Q: What does PET-OMAD-S (machine-learned potential) give for trigonal AlWCN (space group P3m1, no. 156)?
A: The B0 is 217 GPa.

Task: estimate the SevenNet-0 (machine-learned potential) result for MgMn2Se4 (space group Fd-3m).
Answer: polycrystalline longitudinal sound velocity 3.921 km/s, transverse elastic wave velocity in the polycrystal 1.820 km/s and θD from the mean sound velocity 214.4 K

Task: estimate the r²SCAN result for tetragonal ordered SrHf0.5Ti0.5O3 (space group P4/mmm, no. 123) (at 6 GPa) (remark: doubtful).
Answer: hole effective mass (harmonic mean over directions) 1.221 m0

Task: estimate the PET-OMat-S (machine-learned potential) result for orthorhombic KCO2 (space group Pbam, no. 55) (shear strain of +1.5% between the [010] and [001] directions).
Answer: strain energy per atom 0.070 meV atom⁻¹ and shear component of the stress tensor 0.088 GPa

Q: What does LDA give for triclinic ordered Ge0.5Si0.5SSe (space group P1, no. 1) (P1-ordered, unlike-pair fraction 58%)?
A: The average electron effective mass is 0.51 m0.

Q: What does PBE+D3(BJ) give for monoclinic ordered ReS1.5Se0.5 (space group Pm, no. 6)?
A: The electronic DOS in a window of about ±0.2 eV centered on the Fermi energy is 0.278 states/eV per atom.

Q: What does GLLB-SC give for monoclinic ordered Hf0.25Zr0.25Ti0.5O2 (space group Pm, no. 6) (+1.6% (001) biaxial strain) (remark: doubtful)?
A: The hole effective mass (harmonic mean over directions) is 3.751 m0.

Q: What does r²SCAN give for BiBPAs (space group R3m)?
A: The V/N is 22.3 Å³ per atom.

Q: What does HSE06@PBE give for rhombohedral InAlO3 (indium aluminum oxide) (space group R3m, no. 160)?
A: The theoretical E_gap is 3.62 eV.

Task: estimate the PET-MAD-S 1.6 (machine-learned potential) result for orthorhombic Cd3PAs (space group Cmme, no. 67) (remark: without LO-TO splitting).
Answer: top zone-centre optical mode 260 1/cm

Task: estimate the PET-MAD-S 1.6 (machine-learned potential) result for Pb2SnCd2Te5 (space group R3m).
Answer: stiffness matrix element C44 21.21 GPa

Q: What does r2SCAN0 give for orthorhombic Pb2CdSSe2 (space group Immm, no. 71)?
A: The theoretical direct gap Eg,dir is 2.311 eV.

Task: estimate the HSE06 result for CuAu-ordered Al0.5In0.5As (space group P-4m2, no. 115) (uniaxial strain ∥ [110]: -0.8%).
Answer: theoretical direct gap Eg,dir 1.379 eV

Task: estimate the PBEsol result for a sheet of SnO2.
Answer: average electron effective mass 0.35 m0

Q: What does PBEsol give for orthorhombic SrZrO3 (space group Pnma, no. 62) (uniaxial strain ∥ [010]: -1%)?
A: The strain energy per atom is 1.067 meV atom⁻¹ and the σ_uniaxial (tensile > 0) is -2.443 GPa.

Task: estimate the rev-vdW-DF2 result for Sn3MoSe4Te4 (space group P3m1).
Answer: formation energy per atom -0.10 eV per atom